At the r²SCAN level, a Ga atom (bonded to 5 O; to 4 O without the defect; 2.73 Å from the defect) at interstitial H (charge -1; as a hydroxyl; nearest metals Zn at 2.7 Å, Ga at 2.7 Å, Ga at 2.9 Å, In at 2.9 Å and Ga at 3.2 Å) in amorphous In-Ga-Zn-O (In:Ga:Zn = 1:3:2) (remark: not checked against measurements; a learned potential made the glass; metals trap two of the electrons, and in HSE06 such forms are almost never as stable as charge +1; without the cell's charged background, about 0.2 eV higher per unit of positive charge; with the core hole its sign may differ) shows an initial-state contribution to the Ga 1s binding energy shift from the average over Ga atoms in the defect-free film of 0.23 eV and an initial-state gallium 1s core-electron binding energy minus that of the same atom without the defect of -0.04 eV.

At the LAK on r2SCAN geometries level, an O atom (bonded to 3 In at 2.06 to 2.12 Å) (the higher in coupling of 2 such) in amorphous In₂O₃ (a-In₂O₃) (defect-free quenched configuration #6) (remark: such values missed their lab check; a learned potential made the glass) shows a ¹⁷O quadrupole coupling C_Q (eQV_zz/h) of 5.42 MHz.

At the r2SCAN molecular dynamics level, one impact of a neutral 35 eV Ar atom on adsorbate-free Si₀.₅Ge₀.₅(100) with p(2×2) dimer buckling (incident along the normal, aimed at a point 0.1 Å from the highest atom, which is Ge, on a line that passes 0.09 Å from Ge at the top and 1.84 Å from Ge 1.7 Å below the top, slab at 0 K, depths below the host's highest atom, negative above it) (remark: one trajectory, not a mean) shows a projectile KE after 1 fs of 35.00 eV, a projectile KE after 6 fs of 34.87 eV, a projectile KE after 11 fs of 34.10 eV, a projectile KE after 16.2 fs of 30.49 eV, a projectile KE after 23.4 fs of 3.76 eV and a projectile KE after 43.8 fs of 2.78 eV.

At the r2SCAN on HSE06 geometries level, the lithium-vacancy pair (Liᵢ–Vac_Si) in diamond cubic Si (charge +1, spin 1, about C3v symmetry, nucleus: Si with 4 Si at 2.35 to 2.36 Å, 3.69 Å from the atom with the most spin, mean of 6 alike) shows an integrated spin magnetization in the atom's Voronoi volume of 0.032 electrons.

At the PBEsol on rescaled r2SCAN geometries level, a free-standing 0.65 nm diameter [0001] nanowire of Re [P63/mmc] (10 atoms per repeat, 300 K, current along the wire) (remark: not checked against measurements) shows a ballistic conductance of 6.02 G₀, a ballistic electrical conductance divided by cross-section area of 1.42 ×10¹⁵ S/m², an area-normalized ballistic conductance relative to bulk of 0.928 and an electrical conductivity normalized to the bulk value for the same constant relaxation time of 0.719.

According to LAK on r2SCAN geometries, a Ga atom (bonded to 4 O; 2.32 Å from the defect) at interstitial H (charge -1; as H on metal; nearest metals Ga at 1.6 Å, Ga at 2.3 Å, Ga at 3.0 Å, Ga at 3.1 Å and Ga at 3.2 Å) in amorphous Ga₂O₃ (a-Ga₂O₃) (remark: such values missed their lab check; a learned potential made the glass; usually not the lowest form at this charge) has a NQCC C_Q for Ga-71 of -18.5 MHz.

At the HSE06+D3(BJ) level, the H interstitial near the amorphous SiO₂/monolayer MoS₂ interface (on the a-SiO₂ side, 5.1 Å from interface 2, bonds: 1 O at charge +1, 1 Si at charge -1) (remark: one site in one model; its depth differs with its charge; this method missed its lab check) shows an effective correlation energy U (negative for negative-U behavior), charge state 0 of -1.10 eV.

At the r2SCAN+rVV10 level, the reaction Si-C + HBr → Si-Br + H-C of one molecule with one Si-C bond in Si₄₀C₄₄H₆₀ model of a-SiC:H at 42 at% H (one site picked for a low TS, d(Si–C) = 1.9 Å, CN(attacked Si) = 4 C, CN(leaving C) = 4 Si, ∠Si–C–Si = 84°, 104°, 136° to the bond) (remark: this method missed its lab check on reaction energies; the glass is a bond-switching model) shows a ΔE_rxn (vs. free molecule + empty glass, negative = favourable) of 0.27 eV.

According to PBEsol ΔSCF on r2SCAN+rVV10 geometries, a C atom (bonded to 3 H, and to Ir of the surface) of intact adsorbed CH3 on Ir(111)-(2×2)-O (θ = 1/4, fcc sites) (θ = 0.98 nm⁻²) has a C 1s binding energy (referenced to the Fermi level, calibrated to one measured line) of 282.52 eV.

According to r²SCAN, tellurium-doped GaP (F-43m) with a dopant concentration of 7.7×10²⁰ atoms/cm³ (3.12% of the phosphorus replaced) (periodically repeated neutral impurity with -43m point symmetry, at the pure host's r2SCAN lattice constants) (remark: not checked against measurements) has an average Te nearest-neighbor distance of 2.634 angstrom, a Te displacement from the substitutional site of 0.00 angstrom and an average nearest-neighbor distance of the replaced atom in the undoped crystal of 2.361 angstrom.

At the HSE06 on r2SCAN geometries level, an O atom (bonded to 2 Ga and 1 Zn; 3.66 Å from the defect) at an O vacancy holding one H (charge -1; as H on metal; the missing O was bonded to 3 Ga; nearest metals Ga at 1.6 Å, Ga at 2.1 Å, Ga at 2.2 Å, Zn at 3.2 Å and Ga at 3.6 Å) in amorphous Ga-Zn oxide (Ga:Zn = 5:1) (remark: such values missed their lab check; a learned potential made the glass; metals trap two of the electrons) shows a ¹⁷O quadrupole coupling C_Q (eQV_zz/h) of 4.54 MHz.

At the B2GP-PLYP-D3(BJ)//ωB97X-D3(BJ) level, the gas-phase dissociative electron attachment e⁻ + SbMe2(OiPr) → SbMe2 + OiPr⁻ (remark: not checked against measurements) shows a 0 K thermochemical limit for the reaction of 1.31 eV.